Compound; Space group; System; Method; Distance between In and its nearest neighbor S in the +1 charge state [Å]; off-center distance of the In dopant, charge state +1 [Å]; Distance between In and its nearest neighbor S in the -1 charge state [Å]; off-center distance of the In dopant, charge state -1 [Å]
Zn4SeS3; P-43m, #215; point defect In_Zn, alloy with ordered site occupancies; DD-RSH-CAM; 2.45; 0.03; 2.65; 0.86